Simulation summary

| compound | space group | functional | ionization energy [eV] |
|---|---|---|---|
| orthorhombic Ga2AlN3(1 0 0) slab | Cmc2_1 | r2SCAN+rVV10 | 6.19 |